Calculations on a surface O atom (bonded to 2 Si, and to Al of the adsorbate; 2.3 Å below the adsorbate-free surface's top heavy atom) beside intact adsorbed AlMe2(OiPr) on CH$_{3}$-terminated amorphous SiO$_{2}$ (4.1 Si-CH$_{3}$ nm⁻²) (at a coverage of 0.69/nm²) with r2SCAN+rVV10 (remark: one small patch, and a learned potential made the glass) yield a minimum O–Si bond length of 1.64 Å, a longest O–Si bond length of 1.87 Å and a length of the O-Al bond to the adsorbed species of 1.85 Å.